{"compound": "O-doped Σ13 (431)[-111] symmetric tilt grain boundary in fcc Cu", "system": "Cu-site substitution at the site of greatest compression, GB area per solute 0.98 nm²", "method": "r2SCAN", "remark": "this method missed its lab check; the solute relaxes over 1 Å off that site", "segregation energy with respect to the interstitial solute in bulk Cu (negative if bound) [eV]": -0.17}